{"formula": "hexagonal Ti36SnSi17N18", "sg": "P-6m2", "xc": "GGA-PBEsol", "density [g/cc]": 4.89, "formation energy ΔEcp relative to the most competing phases [meV per atom]": 24, "electronic DOS g(EF) [per eV per atom]": 0.37}
{"formula": "monoclinic Hf10Ga3C6", "sg": "Pm", "xc": "r²SCAN", "density [g/cc]": 11.34, "formation energy ΔEcp relative to the most competing phases [meV per atom]": 107, "cohesive energy of the solid [eV per atom]": 7.02, "electronic DOS g(EF) [per eV per atom]": 0.31}
{"formula": "orthorhombic Cs2LuF5", "sg": "Cmcm", "xc": "r²SCAN", "density [g/cc]": 4.60, "formation energy ΔEcp relative to the most competing phases [meV per atom]": 44, "cohesive energy of the solid [eV per atom]": 4.92}
{"formula": "rhombohedral NdCu3Ni4O12", "sg": "R-3", "xc": "r²SCAN", "density [g/cc]": 6.68, "formation energy ΔEcp relative to the most competing phases [meV per atom]": 93, "electronic DOS g(EF) [per eV per atom]": 0.15}